According to RPBE//r2SCAN+rVV10, the reaction O(surface) + F2(g) → 2 F(surface) + 1/2 O2(g) on initially bare (010) surface of α-MoO3 after O → 2 F exchange at 5.4 O sites per nm² (1.29 nm² cell) (remark: not checked against measurements; a rebuilt layer, which a real surface needn't reach; the slab may be too thin) has a ΔEr averaged over coverage from 0 to this value of -3.45 eV. According to r2SCAN+rVV10, SnCl4 adsorbate on a clean NiAl(110) substrate (coverage 1.08 per nm², reacted: split into SnCl3 (on Al and Ni) and Cl (on Al and Ni), 1 Sn-Cl bond opened) (remark: this method missed its lab check; other products may be lower) has a ΔE_ads, reactive, from the gas phase (exothermic < 0) of -3.23 eV. At the r2SCAN on HSE06 geometries level, Sb_N in beta-Si3N4 (P63/m) (charge -3, spin 1/2, on the N site with 3 Si at a mean 1.74 Å, about C1 symmetry, nucleus: Si with 4 N at 1.71 to 1.82 Å, 2.69 Å from the atom with the most spin) (remark: this charge is never the stable one) shows a spin density integrated over the atom's Voronoi cell of 0.056 electrons. At the r²SCAN level, a near-interfacial dangling bond on a C atom that replaces a top-layer Si and bonds to three other C atoms in SiO2-covered polar-face 4H-SiC (model 4) (0.9 Å into the 4H-SiC from interface 1, the Si face, (0001), of 4H-SiC against SiO2, total charge 0, reaction: C-H + HF → C-F + H2) (remark: one path at one site in one model; an end point may not be fully relaxed; more than one step, with one saddle converged; a lower spin state wasn't relaxed; not checked against measurements) shows a forward reaction barrier of 3.98 eV and a back-reaction barrier, Eb,rev of 3.00 eV. According to transition-state theory on ωB97M-V//r2SCAN+rVV10, the reaction O-H* + Hf(NMe2)4 → O-Hf(NMe2)3* + HNMe2 (Hf(NMe2)4 = tetrakis(dimethylamido)hafnium) at a full inhibitor layer of dichlorodimethylsilane (bound by SiMe2Cl2 + H* → SiC2H6Cl* + HCl; 2.8 per nm²), less one molecule per cell, on amorphous SiO2 with 4.1 OH/nm² (1.45 nm² cell, gas at 10 Pa) (remark: not checked against measurements; one patch of a glass that a learned potential made; the slab has a lower form; with estimated vibrations) has an Arrhenius activation energy for desorption of the gaseous product at 250 °C of 0.64 eV and a lg(k_des/s⁻¹) for gaseous product desorption, T = 250 °C of 10.6. According to GGA-PBEsol, rutile TiO2 with 1 Be for Ti and 2 F for O in 8 formula units (lowest arrangement found, stress-free, space group Cm, the ideal rutile cell's axes a ≤ b) (remark: not checked against measurements; the cell is polar, so this may be a frozen ferroelectric's response; undoped rutile TiO2 comes out much too soft; includes local shifts around the defects) has an ionic dipole moment per unit volume from formal charges of 15.2 μC/cm2. At the transition-state theory with Eckart tunneling on ωB97M-V//ωB97X-D3(BJ) level, the formation of Ti(N(CH3)2)I3 and SiH3I from TiI4 and SiH3N(CH3)2 by gas-phase ligand exchange (remark: not checked against measurements) shows a log₁₀ of the rate coefficient in cm³ molecule⁻¹ s⁻¹ at 100 °C in the high-pressure limit of -23.7, a log₁₀ of the rate coefficient in cm³ molecule⁻¹ s⁻¹ at 200 °C in the high-pressure limit of -22.0, a log₁₀ of the rate coefficient in cm³ molecule⁻¹ s⁻¹ at 300 °C in the high-pressure limit of -20.8 and a log₁₀ of the rate coefficient in cm³ molecule⁻¹ s⁻¹ at 400 °C in the high-pressure limit of -20.0. According to transition-state theory on r2SCAN+rVV10, the reaction Ru(chd)(CO)3 → Ru(chd)(CO)2* + CO* (Ru(chd)(CO)3 = tricarbonyl(1,3-cyclohexadiene)ruthenium) at a full inhibitor layer of butanal (bound by butanal → C4H7O* + ½ H2; 3.8 per nm²) on bare Ru(0001) (1.57 nm² cell, gas at 10 Pa) (remark: not checked against measurements; a product has no bond to the surface, and might desorb; an unconfirmed saddle; with estimated vibrations) has a log₁₀ of the net reaction rate per surface site (s⁻¹) at 150 °C, side reactions ignored of -9.0, a log₁₀ of the net reaction rate per surface site (s⁻¹) at 250 °C, side reactions ignored of -8.0 and a log₁₀ of the net reaction rate per surface site (s⁻¹) at 350 °C, side reactions ignored of -7.5. At the HSE level, In on Hf's site next to a vacancy of O in monoclinic HfO2 (P21/c) (on the O site with 3 Hf neighbours at a mean 2.08 Å, net spin 0 μB at charge +1 and 1 μB at charge 0) (remark: one charge is never the lowest (negative U)) shows a (+1/0) CTL above the VBM of 3.80 eV and a (+1/0) CTL below the CBM of 1.92 eV. At the HSE06 + transition-state theory with r2SCAN prefactors level, a-In-Ga-Zn-O (In:Ga:Zn = 2:2:1) containing an H_i defect (remark: a learned potential made the glass; the activation energy is too high, to judge by measurements) shows a sample-to-sample spread (σ) of the diffusion activation energy Ea, q = +1, over 100–400 °C of 0.08 eV. According to r²SCAN, an In atom (bonded to 5 O; to 6 O without the defect; 2.32 Å from the defect) at an O vacancy holding two H (charge +2; as one H on metal and a hydroxyl; the missing O was bonded to 3 In; nearest metals In at 1.9 Å, In at 2.1 Å, In at 2.3 Å, In at 3.1 Å and Ga at 3.3 Å) in a-In–Ga–Zn–O with cation ratio In:Ga:Zn = 2:1:1 (remark: such values missed their lab check, which had only other elements; a learned potential made the glass) has an indium-115 quadrupolar coupling C_Q of 210 MHz and a quadrupolar asymmetry parameter ηQ of 0.67. At the DFT-LDA level, polar orthorhombic (Pca21) ZrO2 with Ba on 3.12% of the cation sites and compensating vacancies on 1.56% of the O sites ((001) film at -3% biaxial strain, one quasi-random Zr31BaO63 cell, uniform polarization reversal with the polar and spacer layers swapping roles) (remark: the same calculation in r2SCAN+rVV10 missed its lab check; real films switch at far lower fields) shows an Ec (intrinsic, max. path slope, forward) of 10.5 MV/cm and a backward-switching intrinsic Ec, from the steepest gradient of the energy–polarization path of 6.8 MV/cm. At the a collision-limit estimate on r2SCAN-D4//PBE0-D3(BJ) with Lindemann falloff level, the gas-phase reaction Al(CH3CH(CH2)CH3)2(Me-amd) → Al(CH3CH(CH2)CH3)2 + Me-amd (Me-amd: N,N'-dimethylacetamidinate) (remark: not checked against measurements) shows a log₁₀ kub (s⁻¹), upper bound at T = 300 °C and p(N2) = 100 Pa of -23.0. According to r2SCAN on rescaled RPBE geometries, B trapped at a vacancy in Co (Fm-3m) (ferromagnetic, vacancies in equilibrium, under 1 bar each of B2H6 and H2, if no compound forms) (remark: not checked against measurements; this functional tends to overestimate metals' moments) has a log₁₀ ceq (dissolved B atoms per host atom, T = 100 °C) of -11.2 and a log₁₀ ceq (dissolved B atoms per host atom, T = 400 °C) of -3.0. According to HSE06 on r2SCAN geometries, a Ga atom (bonded to 4 O; 3.28 Å from the defect) at interstitial H (charge -1; as H on metal; nearest metals Ga at 1.6 Å, Zn at 2.0 Å, Zn at 2.4 Å, Ga at 3.1 Å and Zn at 3.1 Å) in a-InGaZnO4 cooled at a rate of 3 × 10¹² K/s (remark: such values missed their lab check; a learned potential made the glass; usually not the lowest form at this charge; the sign means little, as η is near 1) has a nuclear quadrupole coupling constant C_Q of ⁷¹Ga of -25.2 MHz. At the HSE level, trigonal Y2CH2 (P-3m1) (r2SCAN structure) (remark: its Fermi surface is small, so slight doping could change this greatly) shows a ballistic-limit conductance per cross-sectional area, current crossing the (0001) plane of 0.0277 ×10¹⁵ S/m², a ballistic-limit conductance per cross-sectional area, current crossing the (10-10) plane of 0.0225 ×10¹⁵ S/m², a ballistic-limit conductance per cross-sectional area, current crossing the (11-20) plane of 0.0225 ×10¹⁵ S/m² and a ballistic-limit conductance per cross-sectional area, current crossing the (10-11) plane of 0.0230 ×10¹⁵ S/m². At the ωB97X-D3(BJ) level, the formation of Co(C2H5)I(CO)2(NO) from Co(CO)2(NO) and CH3CH2I by gas-phase oxidative addition shows a d(C–I) of the reacting bond in the second reactant of 2.13 Å, a Mayer bond index for the C-I bond that reacts in the second reactant of 1.03 and a Hirshfeld stockholder charge on the C atom where the second reactant reacts of -0.08 e. At the rev-vdW-DF2//r2SCAN+rVV10 level, atomic F adsorbed on hydroxylated α-Al2O3(1-102), with 4.1 terminal OH and 4.1 bridging OH per nm² (coverage 0.82 per nm²) (remark: not checked against measurements; a bond of the surface opens) shows an adsorption energy, negative when adsorption is favourable of -3.42 eV and a binding energy relative to ½ F2 (negative = more stable than ½ F2) of -2.25 eV. At the r2SCAN ΔSCF level, the (V_O–H_i) defect complex in monoclinic HfZrO4 (Pc) (polar orthorhombic phase, Hf and Zr in alternate (001) planes, charge +1, on the O site with 2 Hf at 2.04 to 2.14 Å and 1 Zr at 2.17 Å, atom: Hf with 1 H at 2.10 Å and 6 O at 2.10 to 2.20 Å, 2.1 Å from the defect) (remark: such values missed their lab check, which had only other elements; the H fills the vacancy; the frozen core may make Hf's shifts 10 to 20% too large) shows a Hf 4f core-level shift (CLS) referenced to the ideal bulk crystal of 0.31 eV, a Hf 4f initial-state CLS vs. defect-free bulk of 0.37 eV and a screening contribution to the Hf 4f binding-energy shift with respect to the pristine crystal of -0.06 eV. At the r2SCAN on HSE06 geometries level, V_Ge in zinc-blende SiGe (F-43m) (an ordered alloy, charge -3, spin 1/2, about C2v symmetry, nucleus: Ge with 4 Si at 2.40 to 2.47 Å, 2.47 Å from the atom with the most spin, mean of 4 alike) (remark: a lower, rearranged state exists; the state is in doubt) shows a spin density integrated over the atom's Voronoi cell of 0.010 electrons. At the HSE level, a-In-Ga-Zn-O (In:Ga:Zn = 2:1:3) containing an H_i defect (mean over 3 sites with 3 Zn around the site) (remark: a learned potential made the glass; probably too shallow; leaves out levels buried in the valence band) shows an occupied Kohn–Sham level of H with respect to the conduction-band bottom at charge -1 of -1.56 eV. At the HSE level, Se on Pt's site in free-standing monolayer 1T-PtSe2 (remark: such values missed their lab check) shows a (+1/0) CTL above the VBM of 0.22 eV, a (+1/0) CTL below the CBM of 1.76 eV and a vacuum-referenced (+1/0) charge transition level of -5.91 eV. According to LAK on r2SCAN geometries, an O atom (bonded to 1 In and 3 Zn; 3.32 Å from the defect) at an O vacancy (charge +2; the missing O was bonded to 1 In and 3 Zn; nearest metals In at 2.1 Å, Zn at 2.3 Å, Zn at 2.7 Å, Zn at 3.1 Å and Zn at 3.2 Å) in amorphous In-Zn-O with In:Zn = 1:3 (remark: such values missed their lab check; a learned potential made the glass) has a C_Q(¹⁷O) of 2.30 MHz. According to r2SCAN+rVV10 on rescaled r2SCAN geometries, C_i in orthorhombic TiSi2 (Fddd) (most stable site, C next to 4 Si, C taken from CH4 with release of H2) (remark: not checked against measurements) has an energy of solution ΔE_sol (ZPE not included) of 3.20 eV and an energy of solution corrected for zero-point vibrations using r2SCAN frequencies of 2.62 eV. At the r2SCAN+rVV10 level, one Kr atom in Si44N62H26 model of a-SiN:H with 20% hydrogen content (at one cell's lowest site, centred 2.19 Å from the nearest atom of the undisturbed glass, closest contact Kr to H 2.49 Å, at rest) (remark: the glass is a bond-switching model) shows a highest harmonic vibrational wavenumber of the guest in the rigid glass of 130 cm-1, a 2nd highest guest harmonic frequency in the frozen-host approximation of 100 cm-1 and a 3rd highest guest harmonic frequency in the frozen-host approximation of 60 cm-1. At the transition-state theory on RPBE//r2SCAN+rVV10 level, the etch step *ZrF4 + HF(g) → *ZrF4-F + H (on 1 O) (HF splitting its H-F bond) on fluorinated monoclinic ZrO2(-111), with 18.0 F per nm² (at a site with one Zr that starts bonded to O at 1.97, O at 1.99, O at 2.24, F at 2.02, F at 2.07, F at 2.16 and F at 2.36 Å, 1.33 nm² cell) (remark: not checked against measurements; the surface is metastable, as it has a lower form) shows a log10 reaction rate (s⁻¹ per free site, from gas, 1 Torr, 25 °C) of -19.8, a log10 reaction rate (s⁻¹ per free site, from gas, 1 Torr, 250 °C) of -10.4 and a log10 reaction rate (s⁻¹ per free site, from gas, 1 Torr, 600 °C) of -5.3. According to LAK, tetragonal CaCo2Si2 (I4/mmm) (remark: not checked against measurements) has a Fermi surface area (both spin channels included) of 18.7 Å⁻², a mean Fermi velocity vF of 5.84 ×10⁵ m/s and a N(EF) of 0.301 states/(eV atom). According to HSE, the Σ11 (995)/(-3 -3 13)[1-10] asymmetric tilt grain boundary in diamond-cubic Si (remark: from thin grains and few k-points, so it can be tenths of an eV off) has a computed bandgap of 1.20 eV, a highest filled level measured from the bulk valence band maximum of -0.05 eV and a lowest unoccupied state energy referenced to the bulk conduction-band minimum of 0.04 eV. At the r2SCAN-D4/SMD//B3LYP-D4 with no outer waters and a literature proton hydration energy level, the aqueous equilibrium [Sr(OH)(H2O)7]⁺ ⇌ [Sr(OH)2(H2O)6] + H⁺ (remark: the same calculation in ωB97M-V/SMD missed its lab check; the method's mean absolute error on like measurements is 4.0 log units) shows an ionisation constant pKa at 25 °C of 16.9. At the ωB97M-V with measured sublimation enthalpies and rev-vdW-DF2's formation energy of the solid level, the reaction 3 Al(CH3CH(CH2)CH3)3(g) + 1/3 [CuCl]3(g) → CuAl2(s) + Al(CH3CH(CH2)CH3)2Cl(g) + 7 CH3C(CH2)CH3(g) + 7/2 H2(g) (remark: this method missed its lab check) shows an enthalpy change of the reaction at 298 K of 3.11 eV. At the PBEsol (partly with r2SCAN force constants) + T-matrix and Boltzmann transport level, Sb_Ga in zinc-blende GaAs (charge +2, no free-carrier scattering, 1e20 defects/cm³) (remark: the same calculation in r2SCAN missed its lab check on dopants that give free carriers; the defect's scattering is probably a little low; the change in the bonds probably reaches beyond the atoms calculated; from a small supercell, whose images affect the defect strongly) shows a κph at 300 K for a 20 nm phonon-boundary scattering length of 5.28 W/m·K, a κph at 300 K for a 100 nm phonon-boundary scattering length of 10.9 W/m·K and a κph at 300 K for a 1000 nm phonon-boundary scattering length of 19.9 W/m·K. At the ωB97M-V//ωB97X-D3(BJ) level, the PtCl(CO)2 + Cl⁺ + 2e⁻ channel in the electron ionization of gas-phase PtCl2(CO)2 (remark: not checked against measurements) shows a thermochemical threshold at 0 K of 16.31 eV.